First-principles data

compound, case, theory, remark, log10 of the reaction rate per bond in 1/s from the Eyring equation at 80 °C with 1 M etchant
the aqueous cleavage of the Ga-N bond of Ga(NH2)2(NH3)-NHGa(NH2)2(NH3) (a cluster model of GaN) by H2O2 (keeping its O-O bond), "3 further explicit waters, etchant at 1 mol/L, a path on which the metal first binds the new group", r2SCAN-D4/SMD//B3LYP-D4, "this method missed its lab check; the change with temperature is unreliable; the metal has fewer neighbors than in many solids, so may react far more easily than its film; the metal may hold too few waters; ωB97M-V's barriers on metals are below measured ones; forms with a further bridge, which can be much lower, were left out", 6.1
Si–N bond-breaking reaction between H2F3⁻ and a cluster mimicking silicon nitride (Si(NH2)2(OH)-N(SiH3)2) under aqueous conditions, "associative pathway, 3 additional explicit waters, etchant concentration 1 mol/L", ωB97M-V/C-PCM//B3LYP-D4, "this method missed its lab check; the change with temperature is unreliable; probably overstates the barrier, as another protonated group would leave first; ωB97M-V's Si-N barriers are far below those from measured etch rates", 0.0